Computed values

When the (Fe_Ga + V_N) complex in wurtzite GaN (net spin 5 μB at charge +3 and 4 μB at charge +2, in a metastable form at charge +3) is calculated with HISS (remark: such barriers missed their lab check, and real ones can be far lower), the classical capture barrier from the configuration-coordinate curves (hole capture at charge +2) is 0.08 eV and the Marcus capture barrier (hole capture at charge +2) is 0.08 eV.